Calculated properties

amorphous SiO₂ with 4.1×10¹⁴ OH/cm², (cyclopentadienyl)tris(dimethylamido)hafnium adsorbed on a full inhibitor layer of 2,2,6,6-tetramethyl-3,5-heptanedione (enol) (bound by Hthd + OH* → C11H19O2* + H2O; 1.4 per nm²), surface cell area 1.45 nm² by transition-state theory on optB88-vdW//r2SCAN+rVV10 (remark: not checked against measurements; one patch of a glass that a learned potential made; the reference layer relaxed to a lower form; the slab has a lower form; with estimated vibrations) => Arrhenius activation energy of molecular desorption (250 °C) 1.10 eV, log10 of the rate constant of molecular desorption in s⁻¹ (150 °C) 6.0, log10 of the rate constant of molecular desorption in s⁻¹ (250 °C) 8.5, log10 of the rate constant of molecular desorption in s⁻¹ (350 °C) 10.2
clean Mo(110) surface, reaction Mo(NMe2)4 → Mo(NMe2)3* + NMe2* (Mo(NMe2)4 = tetrakis(dimethylamido)molybdenum) at a full inhibitor layer of bis(dimethylamino)dimethylsilane (bound by SiMe2(NMe2)2 → SiC6H17N2* + ½ H2; 2.0 per nm²), surface cell area 1.54 nm² by optB88-vdW//r2SCAN+rVV10 (remark: not checked against measurements; an unconfirmed saddle; its electronic state is in doubt; the inhibitors move aside, over an unknown barrier) => transition-state energy (relative to the separated reactants) 1.30 eV, activation barrier (from the adsorbed state) 2.02 eV, shift of the transition-state energy by the inhibitor (inhibited less uninhibited surface, each at its best site) 5.14 eV
SiCl2F2 adsorbed on Ni/Si-terminated NiSi(111) by detailed balance with unit sticking on optB88-vdW//rev-vdW-DF2 (remark: the same calculation in rev-vdW-DF2 missed its lab check on binding energies) => log10 of the desorption rate constant in s⁻¹ (200 °C) 12.0, log10 of the desorption rate constant in s⁻¹ (300 °C) 12.6, log10 of the desorption rate constant in s⁻¹ (400 °C) 13.0
vacancy-compensated Sr-doped Pca2₁ ZrO₂, Sr on 3.12% of cation sites and vacancies on 1.56% of O sites, (001)-oriented film at +2% epitaxial strain, biaxial, one Zr₃₁SrO₆₃ special quasirandom structure, uniform switching through the t-phase by HSE06 on r2SCAN+rVV10 geometries (remark: the tetragonal structure is no minimum here, so the path may pass by others) => calculated band gap (at the transition state) 5.26 eV
clean TiN(100), reaction MoCp2H2 → MoH2(C5H5)* + C5H5* (MoCp2H2 = bis(cyclopentadienyl)dihydridomolybdenum), surface cell area 1.16 nm², p = 10 Pa by transition-state theory on rev-vdW-DF2//r2SCAN+rVV10 (remark: this method missed its lab check on sticking probabilities; a higher saddle may lie on the way; crowded by its periodic images; the adsorbed molecule has a nearly broken bond; the product can fall back, so it assumes a further step that takes 1 s) => log10 of the net rate per site in s⁻¹, ignoring competing reactions (150 °C) 1.6, log10 of the net rate per site in s⁻¹, ignoring competing reactions (250 °C) 1.4, log10 of the net rate per site in s⁻¹, ignoring competing reactions (350 °C) 1.2, log10 of the net rate per site in s⁻¹, ignoring competing reactions (450 °C) -0.1
free-standing ZrO₂ slab (parent phase: tetragonal P42/nmc, orientation: (110), cation layers: 8), indexed with a = 3.6 Å, b = 3.6 Å, c = 5.2 Å, slab cell relaxed in plane, per-area values normalized to the as-cut area, no adsorbates by one-shot HSE06 on r2SCAN+rVV10 orbitals and geometries (remark: not checked against measurements; the k-mesh can miss a band edge) => electron affinity (from the bulk band edge, mean of both faces) 3.10 eV
Ga-Zn-O in the amorphous phase (Ga:Zn at. ratio 1:5), O atom (bonded to 2 Ga and 2 Zn; 2.63 Å from the defect) at interstitial H (charge -1; as H on metal; nearest metals Ga at 1.6 Å, Zn at 2.0 Å, Zn at 2.8 Å, Zn at 2.9 Å and Zn at 3.1 Å) by DFT-r2SCAN (remark: not checked against measurements; a learned potential made the glass; usually not the lowest form at this charge; includes a lasting rearrangement of the glass; without the cell's charged background, about 0.2 eV higher per unit of positive charge; with the core hole its sign may differ) => initial-state O 1s binding-energy shift (relative to its element's mean in the defect-free film) 0.16 eV, initial-state O 1s binding-energy shift (relative to the same atom without the defect) -0.29 eV
monoclinic hafnium oxide (space group P2₁/c), interstitial O (Oᵢ), charge-state-specific ground-state geometry by DFT-HSE06 (remark: the supercell may bias an open shell's anisotropy; not checked against measurements) => slope of the formation energy with tensile biaxial strain in the (001) plane (charge +1, Fermi level at the valence band top) -28 meV/%, slope of the formation energy with tensile strain under uniaxial stress along [100] (charge +1, Fermi level at the valence band top) -16 meV/%